Calculated properties

formula; space group; case; functional; unit-cell parameter a [Å]; unit-cell parameter b [Å]; c lattice constant [Å]; theoretical density [g/cm³]; nearest-neighbor distance averaged over all atoms [Å]; d_min(S–first shell) [Å]
CuAg3Zn2Si2S8; P1; uniaxial strain ∥ [010]: -2%; r2SCAN; 6.399; 6.706; 7.411; 4.338; 2.232; 2.108